bare, unpassivated (101) surface of the anatase polymorph of TiO₂, surface Ti atom (bonded to 5 O, and to I of the adsorbate; 0.8 Å below the adsorbate-free surface's top heavy atom; one of 3 alike) beside intact adsorbed HfI4, adsorbed at a surface density of 0.86 × 10¹⁴ per cm² | PBEsol ΔSCF on r2SCAN+rVV10 geometries (remark: its lab check passed, but had no case like this; its calibration, in a metal, may not carry over; less sure, as electrons probably drifted into a level that the hole pulls down; less sure for a transition metal in a compound) | binding energy E_b of the titanium 2p3/2 level with respect to the vacuum level of the surface without adsorbates (calibrated to one measured line) 462.63 eV